Task: estimate the PBEsol + Boltzmann transport with a constant mean free path result for tetragonal Ba-Hg-Tl compound BaHg₂Tl₂ in P4₂/mnm, #136 (geometry optimized at the r²SCAN level) (remark: the same calculation in r2SCAN missed its lab check; the mean Hall coefficient's sign depends on the scattering that is assumed).
Answer: ordinary weak-field Hall coefficient at 295 K (negative if electron-like) (field along a) -4.43 ×10⁻¹⁰ m³/C, ordinary weak-field Hall coefficient at 295 K (negative if electron-like) (field along c) 5.66 ×10⁻¹⁰ m³/C and ordinary weak-field Hall coefficient at 295 K (negative if electron-like) (averaged over directions) -1.06 ×10⁻¹⁰ m³/C

Task: estimate the transition-state theory on RPBE//r2SCAN+rVV10 result for the reaction O-SiH2(NHtBu)* → O-SiH2(NH2)* + Me2C=CH2 (alkene elimination; following O-H* + SiH2(NHtBu)2 → O-SiH2(NHtBu)* + tBuNH2; the grafted Si is bonded to one O of the surface) on α-cristobalite SiO2(101) with 4.9 single silanols per nm² (1.63 nm² cell) (remark: not checked against measurements).
Answer: log10 of the rate constant of crossing the barrier in s⁻¹ (100 °C) -10.0, log10 of the rate constant of crossing the barrier in s⁻¹ (200 °C) -5.1, log10 of the rate constant of crossing the barrier in s⁻¹ (300 °C) -1.9 and log10 of the rate constant of crossing the barrier in s⁻¹ (400 °C) 0.4

Task: estimate the HSE06 on r2SCAN geometries result for an O atom (neighbours Ga at 1.83 Å (which has 4 O), Zn at 1.89 Å (3 O), Zn at 1.97 Å (4 O); 2.54 Å from the defect) at an O vacancy holding one H (charge -1; as H on metal; the missing O was bonded to 1 Ga and 2 Zn; nearest metals Ga at 1.8 Å, Zn at 2.0 Å, Zn at 2.7 Å, Ga at 3.0 Å and Ga at 3.3 Å) in a-InGaZnO₄ cooled at a rate of 3 × 10¹² K/s (remark: such values missed their lab check; a learned potential made the glass; metals trap two of the electrons, and in HSE06 such forms are almost never as stable as charge +1; includes a lasting rearrangement of the glass).
Answer: quadrupole coupling C_Q of ¹⁷O 5.26 MHz and field-gradient asymmetry η 0.66

Task: estimate the harmonic transition-state theory on optB88-vdW//rev-vdW-DF2 result for C₂H₂* → CHC* + H* on W(110) (remark: the same calculation in rev-vdW-DF2 missed its lab check on barriers).
Answer: log10 of the forward rate constant in s⁻¹ (200 °C) 2.2, log10 of the forward rate constant in s⁻¹ (300 °C) 4.2, log10 of the forward rate constant in s⁻¹ (400 °C) 5.6, log10 of the backward rate constant in s⁻¹ (300 °C, per site at unit coverages) 3.5 and log10 of the reaction probability per collision from the gas (300 °C) 0.0

Task: estimate the HISS result for the fluorine interstitial (Fᵢ) in monoclinic ZrO₂ (spin state with total moment 2 μB for defect charge +1 and 1 μB for defect charge 0, metastable form of the defect at charge 0) (remark: the same atoms are lower as another defect; the host itself traps this carrier about as well; this method missed its lab check).
Answer: transition level above valence band (+1/0) 1.19 eV and transition level below conduction band (+1/0) 4.95 eV

Q: What does harmonic transition-state theory on RPBE//rev-vdW-DF2 give for the elementary step MoO₂I₂* → MoO₂I* + I* on B-covered Mo(110) with 23.2 preadsorbed B atoms per nm² (surface cell area 1.12 nm²) (remark: the path may rise further; only an estimate, as no saddle converged; may be too fast, as any rise to the separated fragments isn't counted)?
A: The log10 of the forward rate constant in s⁻¹ (200 °C) is 8.0, the log10 of the forward rate constant in s⁻¹ (300 °C) is 8.7, the log10 of the forward rate constant in s⁻¹ (400 °C) is 9.2 and the log10 of the reaction probability per collision from the gas (300 °C) is -5.8.

Task: estimate the r2SCAN+rVV10//rev-vdW-DF2 result for loss of H from the side group of cyclo[C(C(CH₃)₂)CHCHC(CH₃)(O)CHCH]* to the surface, giving cyclo[C(C(CH₂)(CH₃))CHCHC(CH₃)(O)CHCH]* + H*, on Ru(101̄1) (remark: the same calculation in rev-vdW-DF2 missed its lab check).
Answer: activation barrier from the adsorbed reactant 0.42 eV

Task: estimate the RPBE//rev-vdW-DF2 result for the reaction SiH2* → SiH* + H* on Ni/Si-terminated NiSi(111) (remark: the saddle has no imaginary mode on a rigid slab; the surface itself rearranges).
Answer: activation barrier from the adsorbed reactant 0.34 eV

Task: estimate the r2SCAN+rVV10//rev-vdW-DF2 result for CH₃CH₂CH₂* → CH₃CH₂CH* + H* on Pt(111) (remark: the same calculation in rev-vdW-DF2 missed its lab check).
Answer: activation barrier from the adsorbed reactant 0.60 eV

Task: estimate the HSE06 ΔSCF on r2SCAN+rVV10 geometries result for a surface O atom (bonded to H and 3 Al; donating an H bond to O; 0.1 Å below the adsorbate-free surface's top heavy atom) beside reacted EtCOOH (split into C3H5O2 (on Al) and H (on O)) on bare alpha-Al₂O₃ (0001) (coverage = 0.73/nm2) (remark: other products may be lower).
Answer: core-level O 1s binding energy (from the vacuum level of the adsorbate-free surface, calibrated to one measured line) 537.18 eV and core-level O 1s binding-energy shift (relative to the substrate's own line) 1.95 eV

Task: estimate the PBEsol on HSE06 geometries result for Si on N's site in beta-Si3N4 in P63/m (charge 0, spin 1/2, on the N site with 3 Si at a mean 1.73 Å, about C3h symmetry, nucleus: Si with 3 N at 1.72 to 1.73 Å and 1 Si at 2.12 Å, 2.12 Å from the atom with the most spin, mean of 3 alike) (remark: this charge is never the stable one).
Answer: net spin on the atom (in its Voronoi cell) 0.032 electrons

Q: What does r2SCAN with HSE06 band edges + a polaron self-interaction correction give for F on O's site in B-Ta2O5 in C2/c (on the 8f site with 2 Ta neighbours at a mean 1.92 Å, in the growth that favours it most, with chemical potentials relative to the elements of -4.48 eV for F and -4.29 eV for O) (remark: not checked against measurements)?
A: The formation energy with Fermi level at valence band top (charge 0) is 0.56 eV.

Task: estimate the r2SCAN ΔSCF on HSE06 geometries result for an O atom (bonded to 1 H at 1.01 Å, 1 Ga at 1.90 Å and 1 In at 2.17 Å; bonded to the added H; 6.8 Å into the amorphous InGaZnO4 from the interface) at an O vacancy with added H (charge +3; 6.3 Å into the amorphous InGaZnO4 from the interface) in a stack of a-SiO₂-coated a-InGaZnO₄ (remark: atoms' shifts narrowly missed their lab check; one small model of the interface; includes a wider rearrangement of the stack; atoms move off their sites; the passivant doesn't stay bonded at the defect).
Answer: core-level O 1s binding-energy shift (relative to the mean line inside the amorphous InGaZnO4 without the defect) 1.98 eV

Task: estimate the ωB97M-V without VV10//ωB97X-D3(BJ) result for gaseous VF5 (name: vanadium pentafluoride).
Answer: dipole moment 0.01 D

Task: estimate the PBEsol result for a cluster of 4 Sb atoms on adsorbate-free tetragonal W₂N(001) isostructural with β-Mo₂N (adsorbed without reacting with the surface) (remark: the same calculation in r2SCAN+rVV10 missed its lab check; the surface is metastable, as it has a lower form).
Answer: energy of the heaped or upright form less the flat-lying form 3.17 eV

Q: What does RPBE//rev-vdW-DF2 give for NH adsorbed on the silicon-terminated (112) face of tetragonal MoSi₂ already covered with 9.7 nitrogen atoms per square nanometer (surface cell area 1.24 nm²) (remark: the same calculation in rev-vdW-DF2 missed its lab check on clean surfaces; the surface itself rearranges; the layer has a lower arrangement that the search missed; may include a further rebuilding of the surface)?
A: The formation energy (against NH3(g) and H2(g)) is -0.67 eV and the change in adsorption energy from the clean surface (positive if weaker) is -0.55 eV.

Task: estimate the optB88-vdW//rev-vdW-DF2 result for the reaction CHCHCHCHCHCH* → CHCHCHCHCHC* + H* on Al-terminated γ-TiAl(110) (remark: the same calculation in rev-vdW-DF2 missed its lab check).
Answer: activation barrier from the adsorbed reactant 0.54 eV

Task: estimate the PW6B95-D3(BJ)//ωB97X-D3(BJ) result for the product complex of the gas-phase ligand exchange Rh(acac)3 + BH3 → RhH(acac)2 + BH2OC(CH3)(CHC(CH3)(O)) (singlet; acac: acetylacetonate) (remark: not checked against measurements).
Answer: enthalpy at 298 K relative to the separated reactants -165.5 kJ/mol

Task: estimate the RPBE ΔSCF on r2SCAN+rVV10 geometries result for a Cl atom (bonded to Si; one of 2 alike) of intact adsorbed Si2Cl6 on bare Rh(111) (coverage 1.01 per nm²) (remark: its lab check passed, but had no case like this; at best metastable, as a reacted form is lower; a charge-transfer final state, so the main line may lie higher).
Answer: core-level Cl 2p3/2 binding energy (from the Fermi level, calibrated to one measured line) 199.71 eV

Task: estimate the HSE06 result for C on O's site in monoclinic HfO2 in P21/c (on the O site with 4 Hf neighbours at a mean 2.20 Å, net spin 0 μB at charge 0 and 1 μB at charge -1) (remark: one charge is never the lowest (negative U)).
Answer: mass-weighted displacement ΔQ between the charge states (0/-1) 6.87 amu^½ Å and largest displacement of an atom between the charge states (0/-1) 0.72 Å

Task: estimate the PBE0-D3(BJ)//ωB97X-D3(BJ) result for the gas-phase dissociative ionization e⁻ + C6H5Cl → Ph⁺ + Cl + 2 e⁻ (parent molecule: chlorobenzene).
Answer: thermochemical threshold energy at 0 K 12.39 eV

Task: estimate the transition-state theory with Eckart tunneling on PBE0-D3(BJ)//ωB97X-D3(BJ) result for the gas-phase ligand-exchange reaction CrO₂Cl₂ + Zn(C₂H₅)₂ → CrO₂(C₂H₅)Cl + Zn(C₂H₅)Cl (remark: not checked against measurements).
Answer: log10 of the rate constant in cm³ molecule⁻¹ s⁻¹ (100 °C, high-pressure limit) -18.3, log10 of the rate constant in cm³ molecule⁻¹ s⁻¹ (200 °C, high-pressure limit) -17.8, log10 of the rate constant in cm³ molecule⁻¹ s⁻¹ (300 °C, high-pressure limit) -17.4 and log10 of the rate constant in cm³ molecule⁻¹ s⁻¹ (400 °C, high-pressure limit) -17.1